* InGaZnO4 (amorphous, low density, 4.75 g/cm³), nearest metal to an H on metal at interstitial H (charge -1): LAK ΔSCF on r2SCAN geometries (remark: not checked against measurements; a learned potential made the glass; without the cell's charged background, about 0.2 eV higher per unit of positive charge; some sites aren't minima in HSE06; some sites include a lasting rearrangement of the glass; most sites probably have a lower form) core-level Ga 2p binding-energy shift (relative to its element's mean in the defect-free film, mean over 15 sites where that is Ga) -0.28 eV, core-level Ga 2p binding-energy shift (relative to its element's mean in the defect-free film, lowest of 15 sites where that is Ga) -0.77 eV, core-level Ga 2p binding-energy shift (relative to its element's mean in the defect-free film, highest of 15 sites where that is Ga) 0.00 eV, core-level Ga 2p binding-energy shift (relative to its element's mean in the defect-free film, mean over the 11 sites where it's bonded to 3 O and 1 H) -0.29 eV, core-level Ga 2p binding-energy shift (relative to its element's mean in the defect-free film, mean over the 4 sites where it's bonded to 4 O and 1 H) -0.26 eV, core-level In 3d binding-energy shift (relative to its element's mean in the defect-free film, mean over 10 sites where that is In) -0.18 eV
* a-In-Ga-O (cation ratio In:Ga = 1:1), random atom, defect-free: LAK ΔSCF on r2SCAN geometries (remark: not checked against measurements; a learned potential made the glass) core-level Ga 2p binding-energy shift (relative to its element's mean in the defect-free film, mean over 8 sites) 0.05 eV, core-level Ga 2p binding-energy shift (relative to its element's mean in the defect-free film, lowest of 8 sites) -0.34 eV, core-level Ga 2p binding-energy shift (relative to its element's mean in the defect-free film, highest of 8 sites) 0.30 eV, scatter (1σ) of the core-level Ga 2p binding-energy shift (over 8 sites) 0.22 eV, core-level Ga 2p binding-energy shift (relative to its element's mean in the defect-free film, mean over the 5 sites where it's bonded to 4 O) 0.18 eV, core-level Ga 2p binding-energy shift (relative to its element's mean in the defect-free film, mean over the 3 sites where it's bonded to 5 O) -0.17 eV
* amorphous In-Ga-Zn-O (In:Ga:Zn = 2:1:1), Ga atom (with a share of the trapped electrons; neighbours O at 1.85, 1.85 and 1.97 Å; nearest metal In at 2.77 Å; 5.24 Å from the defect) at interstitial H (charge -1; as a hydroxyl; nearest metals Ga at 2.4 Å, Zn at 2.6 Å, Ga at 2.6 Å, Ga at 2.6 Å and In at 2.9 Å): HSE06 ΔSCF on r2SCAN geometries (remark: not checked against measurements; a learned potential made the glass; the structure isn't a minimum in HSE06; metals trap two of the electrons, and in HSE06 such forms are almost never as stable as charge +1; includes a lasting rearrangement of the glass; without the cell's charged background, about 0.2 eV higher per unit of positive charge) core-level Ga 2p binding-energy shift (relative to its element's mean in the defect-free film) -0.15 eV
* a-In-Ga-O (cation ratio In:Ga = 1:5), Ga atom (with a share of the trapped electrons; neighbours O at 1.84, 1.89 and 2.03 Å; nearest metal Ga at 2.57 Å; 1.54 Å from the defect) at an O vacancy (charge 0; the missing O was bonded to 3 Ga; nearest metals Ga at 1.4 Å, Ga at 1.5 Å, Ga at 2.3 Å, Ga at 2.7 Å and Ga at 3.4 Å): LAK ΔSCF on r2SCAN geometries (remark: not checked against measurements; a learned potential made the glass; includes a lasting rearrangement of the glass) core-level Ga 2p binding-energy shift (relative to its element's mean in the defect-free film) -0.15 eV
* amorphous In-Ga-Zn oxide (In:Ga:Zn = 1:3:2), Ga atom (with a share of the trapped electrons; neighbours O at 1.88, 1.89 and 1.90 Å; nearest metal Ga at 2.48 Å; 1.66 Å from the defect) at an O vacancy holding one H (charge -1; as H on metal; the missing O was bonded to 1 In and 2 Ga; nearest metals Ga at 1.5 Å, Ga at 1.7 Å, In at 2.7 Å, Zn at 3.1 Å and In at 3.5 Å): HSE06 ΔSCF on r2SCAN geometries (remark: not checked against measurements; a learned potential made the glass; metals trap two of the electrons, and in HSE06 such forms are almost never as stable as charge +1; without the cell's charged background, about 0.2 eV higher per unit of positive charge) core-level Ga 2p binding-energy shift (relative to its element's mean in the defect-free film) -0.35 eV
* amorphous In-Ga-Zn-O (In:Ga:Zn = 5:1:6), Ga atom (neighbours O at 1.81, 1.87, 1.93 and 1.98 Å; H at 1.83 Å; nearest metal In at 3.01 Å; 1.83 Å from the defect) at an O vacancy holding one H (charge +1; as H on metal; the missing O was bonded to 1 In, 1 Ga and 2 Zn; nearest metals Ga at 1.8 Å, Zn at 2.0 Å, In at 2.1 Å, Zn at 2.7 Å and Zn at 3.0 Å): HSE06 ΔSCF on r2SCAN geometries (remark: not checked against measurements; a learned potential made the glass; without the cell's charged background, about 0.2 eV higher per unit of positive charge) core-level Ga 2p binding-energy shift (relative to its element's mean in the defect-free film) 0.23 eV
* amorphous In-Ga-Zn-O (In:Ga:Zn = 1:2:1), Ga atom (neighbours O at 1.82, 1.83, 1.91 and 1.94 Å; nearest metal Zn at 3.16 Å), defect-free, quenched sample 4: r2SCAN ΔSCF (remark: not checked against measurements; a learned potential made the glass) core-level Ga 2p binding-energy shift (relative to its element's mean in the defect-free film) 0.32 eV
* glassy Ga2O3, Ga atom (neighbours O at 1.89, 1.92 and 1.97 Å; H at 1.55 Å; nearest metal Ga at 3.12 Å; 1.55 Å from the defect) at interstitial H (charge -1; as H on metal; nearest metals Ga at 1.6 Å, Ga at 2.4 Å, Ga at 2.6 Å, Ga at 2.9 Å and Ga at 2.9 Å): HSE06 ΔSCF on r2SCAN geometries (remark: not checked against measurements; a learned potential made the glass; the structure isn't a minimum in HSE06; usually not the lowest form at this charge; without the cell's charged background, about 0.2 eV higher per unit of positive charge) core-level Ga 2p binding-energy shift (relative to its element's mean in the defect-free film) -0.34 eV
* amorphous In-Ga-Zn-O (In:Ga:Zn = 2:2:1), Ga atom (neighbours O at 1.82, 1.83, 1.86 and 1.91 Å; nearest metal Zn at 3.00 Å), defect-free, quenched sample 8: LAK ΔSCF on r2SCAN geometries (remark: not checked against measurements; a learned potential made the glass) core-level Ga 2p binding-energy shift (relative to its element's mean in the defect-free film) 0.09 eV
* alpha-quartz SiO2, Si-site Ga paired with O-site S, charge +1, atom: Ga with 3 O at 1.75 to 2.06 Å and 1 S at 2.34 Å, part of the defect: r2SCAN ΔSCF (remark: such values missed their lab check, which had only other elements) core-level Ga 2p binding-energy shift (relative to Ga on Si's site at charge -1) 3.18 eV, initial-state part of the Ga 2p shift (relative to Ga on Si's site at charge -1) 3.63 eV, final-state (screening) part of the Ga 2p shift (relative to Ga on Si's site at charge -1) -0.45 eV
* Al2O3/As-terminated In0.5Ga0.5As(001), Ga atom (bonded to 4 As at 2.49 to 2.83 Å; 2.5 Å from the defect's centre; 2.5 Å into the In0.5Ga0.5As from the interface) at an As dangling bond (backed by one As, one Ga and one In) (charge -1; 1.0 Å into the In0.5Ga0.5As from the interface) in a stack: r2SCAN ΔSCF on HSE06 geometries (remark: atoms' shifts narrowly missed their lab check; one small model of the interface; the alloy is an ordered stand-in) core-level Ga 2p binding-energy shift (relative to the same atom without the defect) -0.44 eV
* amorphous Ga-Zn oxide (Ga:Zn = 1:2), Ga atom (neighbours O at 1.92, 1.93, 1.95 and 1.97 Å; H at 1.68 Å; nearest metal Zn at 2.96 Å; 1.68 Å from the defect) at an O vacancy holding one H (charge +1; as H on metal; the missing O was bonded to 1 Ga and 3 Zn; nearest metals Ga at 1.8 Å, Zn at 1.9 Å, Zn at 2.4 Å, Zn at 3.0 Å and Zn at 3.2 Å): r2SCAN ΔSCF (remark: not checked against measurements; a learned potential made the glass; without the cell's charged background, about 0.2 eV higher per unit of positive charge) core-level Ga 2p binding-energy shift (relative to its element's mean in the defect-free film) -0.02 eV